Computed values

When the (110) face of Ca3BN3 (P4/mmm, tetragonal) (10.1 Å slab) is calculated with optB88-vdW (remark: doubtful: it includes the strain energy of another functional's geometry), the surface formation energy is 0.87 J/m².
When the (010) surface of Ga3PAs2 (Imm2) (6.0 Å film) is calculated with PBE, the surface formation energy is 0.62 J/m².
When the (110) face of CoPd2Ni (Pmm2, orthorhombic) (4.3 Å slab) is calculated with RPBE (remark: doubtful: it includes the strain energy of another functional's geometry), the surface formation energy is 1.19 J/m².
We ran r²SCAN on the (11-20) face of PtAgCu3 (R3m, rhombohedral) (8.2 Å slab) (remark: doubtful: it includes the strain energy of another functional's geometry) and found that its surface formation energy is 1.56 J/m².
We ran WC on the (11-20) face of rhombohedral LaOF (R-3m, rhombohedral) (6.0 Å slab) and found that its surface formation energy is 1.03 J/m².
We ran PBE on the (001) face of NiAl (P213, cubic) (9.3 Å slab) and found that its surface formation energy is 1.77 J/m².
We ran MACE-MPA-0 (machine-learned potential) on the (110) face of CoPt2Ni (Pmmm, orthorhombic) (6.5 Å slab) and found that its surface formation energy is 1.74 J/m².
We ran PBE on the (110) face of fluorite CdF2 (Fm-3m, cubic) (9.4 Å slab) and found that its surface formation energy is 0.69 J/m².
We ran PBE on the (101) face of NiIn2 (I4/mcm, tetragonal) (10.5 Å slab) and found that its surface formation energy is 0.67 J/m².
We ran PBE on the (010) surface of Pd4Ni2Si3 (Amm2) (10.6 Å film) (remark: doubtful: it includes the strain energy of another functional's geometry) and found that its surface formation energy is 1.84 J/m².
We ran PBE on the (100) face of TlGaSe2 (I4/mcm, tetragonal) (11.7 Å slab) (remark: doubtful: it includes the strain energy of another functional's geometry) and found that its surface formation energy is 0.09 J/m².
We ran PBEsol on the (11-20) face of BiSb3 (R3m, rhombohedral) (4.4 Å slab) and found that its surface formation energy is 0.33 J/m².
We ran LDA on the (11-20) face of ScInO3 (R3c, rhombohedral) (5.4 Å slab) and found that its surface formation energy is 1.43 J/m².
When the (001) face of B33 HfNi (Cmcm, orthorhombic) (12.0 Å slab) is calculated with SevenNet-l3i5 (machine-learned potential), the surface formation energy is 1.48 J/m².
We ran PBEsol on the (100) surface of Ni4GeSi (Pmn21) (7.5 Å film) and found that its surface formation energy is 2.00 J/m².
When the (11-20) surface of SnSi3C4 (P3m1) (4.8 Å film) is calculated with PET-OMat-S (machine-learned potential), the surface formation energy is 2.12 J/m².
When the (001) face of PtSnSe (P213, cubic) (6.4 Å slab) is calculated with PET-OMat-S (machine-learned potential), the surface formation energy is 0.33 J/m².
When the (11-20) face of CaFI (P63/mmc, hexagonal) (8.3 Å slab) is calculated with LDA (remark: doubtful: it includes the strain energy of another functional's geometry), the surface formation energy is 0.23 J/m².
We ran r²SCAN on the (110) face of MnFePtCo (P4mm, tetragonal) (4.1 Å slab) (remark: doubtful: it includes the strain energy of another functional's geometry) and found that its surface formation energy is 2.02 J/m².
When the (100) surface of WAs2 (C2/m) (16.0 Å film) is calculated with r²SCAN (remark: doubtful: it includes the strain energy of another functional's geometry), the surface formation energy is 1.22 J/m².
When the (11-20) face of AgGaSeTe (P3m1, trigonal) (5.8 Å slab) is calculated with LDA (remark: doubtful: it includes the strain energy of another functional's geometry), the surface formation energy is 0.12 J/m².
We ran PET-MAD-S 1.6 (machine-learned potential) on the (001) face of LaRhO3 (Pnma, orthorhombic) (8.1 Å slab) and found that its surface formation energy is 1.52 J/m².
When the (010) face of BaS2 (C2/c, monoclinic) (9.6 Å slab) is calculated with PBE, the surface formation energy is 0.54 J/m².
When the (11-20) face of WC-type NbN (7.3 Å slab) is calculated with PET-MAD-S 1.6 (machine-learned potential), the surface formation energy is 3.30 J/m².
We ran PET-OMat-S (machine-learned potential) on the (100) face of ordered Ga0.8Al0.2As (I-4, tetragonal) (13.5 Å slab) and found that its surface formation energy is 0.86 J/m².
When the (001) face of Cd3SSe2 (Immm, orthorhombic) (5.9 Å slab) is calculated with r²SCAN, the surface formation energy is 0.67 J/m².
We ran WC on the (111) face of fcc Co (8.0 Å slab) (remark: doubtful: it includes the strain energy of another functional's geometry) and found that its surface formation energy is 3.10 J/m². As measured, Co (Fm-3m) has a mean surface energy of 2.282 J/m² (high temperature, near melting point).
We ran PBEsol on the (001) face of Al2SiO5 (Cmcm, orthorhombic) (4.5 Å slab) and found that its surface formation energy is 1.91 J/m².
We ran EAM (force field) on the (110) surface of TiFe (Pm-3m) (8.2 Å film) and found that its surface formation energy is 1.79 J/m².
We ran PBEsol on the (100) face of PdNiGe2 (Pmn21, orthorhombic) (5.3 Å slab) (remark: doubtful: it includes the strain energy of another functional's geometry) and found that its surface formation energy is 1.35 J/m².
When the (111) face of L12 CuNi3 (8.1 Å slab) is calculated with PET-OMat-S (machine-learned potential), the surface formation energy is 1.90 J/m².
When the (10-10) face of AlCu (R-3m, rhombohedral) (4.8 Å slab) is calculated with PBEsol, the surface formation energy is 1.21 J/m².